DFT results

HSE06 predicts that Na on Ga's site in zinc-blende GaAs (F-43m) (charge -1, spin 1/2, about C3v symmetry, nucleus: Ga with 4 As at 2.44 to 2.45 Å, 5.84 Å from the atom with the most spin, mean of 3 alike) (remark: the isotropic part lacks core polarization) has a gallium-69 contact hyperfine constant of 13.0 MHz and an anisotropic part (A∥ − a_iso)/2 of the ⁶⁹Ga hyperfine interaction of 4.54 MHz.
r2SCAN on HSE06 geometries predicts that S on O's site next to a vacancy of Ga in β-Ga2O3 (C2/m) (charge 0, spin 1/2, on the Ga site with 4 O at a mean 1.84 Å and the O site with 3 Ga at a mean 1.87 Å, about C1 symmetry, nucleus: Ga with 3 O at 1.83 to 1.87 Å and 1 S at 2.30 Å, 2.3 Å from the atom with the most spin) (remark: a lower, rearranged state exists; the isotropic part lacks core polarization; in a test radical the isotropic part was over 25% off the all-electron value) has a gallium-69 contact hyperfine constant of -86.0 MHz and an anisotropic part (A∥ − a_iso)/2 of the ⁶⁹Ga hyperfine interaction of 3.47 MHz.
PBEsol on HSE06 geometries predicts that the Ag interstitial in wurtzite gallium(III) nitride (P6_3mc, #186) (charge +2, spin 1/2, about Cs symmetry, nucleus: Ga with 4 N at 1.88 to 2.03 Å and 1 Ag at 2.53 Å, 4.24 Å from the atom with the most spin, mean of 2 alike) (remark: the isotropic part lacks core polarization) has a gallium-69 contact hyperfine constant of -9.22 MHz and an anisotropic part (A∥ − a_iso)/2 of the ⁶⁹Ga hyperfine interaction of 0.60 MHz.
r2SCAN on HSE06 geometries gives the complex formed by an O-on-P substitution and a vacant Ga site in zinc-blende gallium(III) phosphide (charge 0, spin 1, about C3v symmetry, nucleus: Ga with 4 P at 2.34 to 2.37 Å, 2.34 Å from the atom with the most spin, mean of 3 alike) (remark: the isotropic part lacks core polarization; in a test radical the isotropic part was over 25% off the all-electron value) a gallium-69 contact hyperfine constant of -21.3 MHz and an anisotropic part (A∥ − a_iso)/2 of the ⁶⁹Ga hyperfine interaction of 0.70 MHz.
PBEsol on HSE06 geometries predicts that the complex formed by a Ga-on-Al substitution and a Ti-on-Al substitution in wurtzite aluminium nitride (P6_3mc, #186) (charge 0, spin 1/2, about C1 symmetry, nucleus: Ga with 4 N at 1.93 to 1.96 Å, part of the defect, 3.19 Å from the atom with the most spin) (remark: the isotropic part lacks core polarization) has a gallium-69 contact hyperfine constant of 94.5 MHz and an anisotropic part (A∥ − a_iso)/2 of the ⁶⁹Ga hyperfine interaction of 3.98 MHz.
r2SCAN on HSE06 geometries gives the complex formed by a W-on-In substitution and a vacant Ga site in monoclinic indium gallium zinc oxide (P2/m, #10) (Ga and Zn ordered in rows, charge -1, spin 1/2, on the In site with 6 O at a mean 2.19 Å, about C1 symmetry, nucleus: Ga with 5 O at 1.79 to 2.14 Å, 3.62 Å from the atom with the most spin) (remark: sensitive to the k-mesh; the isotropic part lacks core polarization; in a test radical the isotropic part was over 25% off the all-electron value) a gallium-69 contact hyperfine constant of 29.9 MHz and an anisotropic part (A∥ − a_iso)/2 of the ⁶⁹Ga hyperfine interaction of 1.70 MHz.